Calculations on ordered Zr₀.₂₅Ti₀.₇₅Se₂ in Cm, No. 8 with DFT (PBEsol) (remark: doubtful: the cell and its end members may not have kept one structure) yield an energy of mixing from ZrSe2 and TiSe2 in the P21/m structure of 4.639 meV/atom.